Calculated properties

At the RPBE at r2SCAN's lattice level, a vacancy on the silicon sublattice complexed with an interstitial hydrogen atom in quartz (SiO2) in P3_221, no. 154 (charge -1, C1 symmetry, local vibrational mode: the 3rd highest of 3, mainly a stretch of O-O, in a phonon gap) (remark: its lab check passed, but had no case like this; may depend on the cell's size and k-points) shows a ν_harm of 898 cm⁻¹.

According to rev-vdW-DF2, the band of the symmetric C-H stretch of CH3 bonded to C (3 modes per cell) at the reacting site after the step Si-H* + Hf(NEtMe)4 → Si-Hf(NEtMe)3* + HNEtMe on Si(100)-(2×1), with one H on each dimer atom (1.2 nm² cell) (remark: the product may have lower forms) has an intensity-weighted harmonic frequency ΣI_iω_i/ΣI_i of 2935 cm⁻¹.